Calculated properties

crystal, space group, functional, result
Pb6CdSe7, I4/mmm, evGW0@r2SCAN, calculated minimum vertical band gap 0.960 eV
YInPb2O7, Imma, DFT-HSE06, volume per atom 13.3 Å^3/atom
Ni7Ag, Fmm2, EAM (force field), min. optical phonon freq. at Γ (imag. as negative) 99.01 cm⁻¹
Ag6Cu, R-3, r2SCAN+SOC, volume per atom 16.5 Å^3/atom